Calculated properties

At the r2SCAN level, Sr3Nb2CS4 (space group P2/m) shows an E_form of -1.77 eV/atom.
At the r2SCAN level, Ca4Ga5As (space group Pmc21) (no spin) shows an E_form of -0.78 eV/atom.
At the r²SCAN+U+rVV10 level, SnO (space group P21/c) shows an E_form of -1.43 eV/atom. Measurements on SnO (romarchite, P4/nmm) find a formation enthalpy of -285.8 kJ/mol.
According to r²SCAN+rVV10, GaCrMoTe4 (space group Cm) has an E_form of -0.31 eV/atom.
At the r²SCAN+rVV10 level, BiB4N4 (space group R-3m) shows an E_form of -1.19 eV/atom.
According to r2SCAN, Mn2Ni2GeTe (space group I-42d) has an E_form of -0.30 eV/atom.
At the r2SCAN level, InGeSi (space group I41md) shows an E_form of 0.18 eV/atom.
At the r2SCAN level, HfNbSi2 (space group Pmma) shows an E_form of -0.72 eV/atom.
According to r²SCAN+rVV10, BaWC2 (space group P1) has an E_form of 0.03 eV/atom.
According to r2SCAN, Cu3VO6 (space group P-1) has an E_form of -1.29 eV/atom.
According to r2SCAN, Ag3Al (space group Pm-3m) (spin-unpolarized) has an E_form of -0.02 eV/atom.
At the r2SCAN level, Co5Ga6 (space group Immm) shows an E_form of -0.18 eV/atom.
According to r²SCANh, Ag2MnCO2F5 (space group P-1) has an E_form of -1.85 eV/atom.
At the r2SCAN level, Ag12Au4Te7Se (space group P1) shows an E_form of -0.09 eV/atom.
At the r²SCAN+rVV10 level, SrGe4 (space group P21/m) shows an E_form of -0.26 eV/atom.
At the r²SCAN+U level, La2NiInO6 (space group Pc) shows an E_form of -2.65 eV/atom.